Calculated properties

| formula | space group | functional | result |
|---|---|---|---|
| TlBa$_2$NbO$_6$ | I4/m, #87 | hybrid DFT (HSE06) | calculated band gap 3.55 eV |
| YNiGe$_3$ | Cmmm, #65 | DFT (r2SCAN) | volume 17.9 Å³ per atom |
| BiBr$_2$F | Cmcm, #63 | hybrid DFT (HSE06) | calculated band gap 2.42 eV |
| BiZrCl$_6$ | I4/m, #87 | r2SCAN+D4 | frequency of ²⁰⁹Bi's highest NQR line 238.1 MHz |
| Ni$_2$BeSi | Fm$\bar{3}$m, #225 | DFT (r2SCAN) | volume 9.8 Å³ per atom |
| Zr$_2$MoTc$_3$ | R$\bar{3}$m, #166 | r2SCAN with the coupling to phonons | Sommerfeld coefficient γ in r2SCAN 23.52 mJ/(mol K²) |
| Mg$_5$GeSb$_2$ | R$\bar{3}$m, #166 | r2SCAN+rVV10, averaged at 300 K | mean hole mass 0.30 mₑ |
| PbGe$_2$Se$_3$ | Cc, #9 | r2SCAN+rVV10 | formation energy -0.35 eV per atom |